Simulation summary

At the r²SCAN+rVV10 level, Ge2 I6 Zn1 (Fdd2, #43) shows a modulus of elasticity in shear of 10 GPa and an elastic modulus (E) of 26 GPa.
According to r2SCAN, the (0001) facet of Al1 Bi1 O3 (R-3, #148) has an Ead for H2O adsorption of -0.35 eV.
According to HSE06, Cu1 O4 Rh1 Zn2 (P-3m1, #164) has an atomic volume of 11.8 Å³ per atom.
According to r2SCAN, Ca4 Ni3 O10 (P21/c, #14) has a bulk modulus of 126 GPa.
According to r²SCAN+D4, Hf2 Se6 Ta1 (P-31m, #162) has a theoretical density of 7.65 g/cc, an energy relative to competing phases of 47 meV atom⁻¹ and an electronic DOS g(EF) of 0.39 per eV per atom.
At the r2SCAN level, chalcopyrite copper thiogallate shows an E_form of -0.71 eV atom⁻¹.
At the r²SCAN+rVV10 level, Ga1 H2 O4 Tl1 (Cm, #8) shows an atomic volume of 10.4 Å³ per atom.
At the r2SCAN level, Ca2 N3 P1 (Cmce, #64) shows a bulk modulus of 130 GPa.
At the r²SCAN+rVV10 level, Ag2 Cd1 S1 Sn1 Te3 (Cm, #8) shows a bulk modulus of 46 GPa.
At the r2SCAN level, Cu1 La1 O3 (Im-3, #204) shows a net magnetization of 0.00 μB/atom.
At the r2SCAN level, Al1 Co2 Cu1 (I4/mmm, #139) (remark: the magnetic order is undecided) shows a maximum local moment m_max of 1.52 μB, a spontaneous magnetization of 0.71 T and a modulus of the electron spin polarization P(EF) of 20 %.
According to r2SCAN, a H interstitial (H_i) in Rh1 Ru7 Si8 (Pm-3m, #221) has a binding energy of an extra hydrogen atom to the host lattice of -1.72 eV, a ΔV on adding one H atom of 4.0 Å3 and a H-induced change in net cell magnetic moment (one atom added) of 0.00 μB.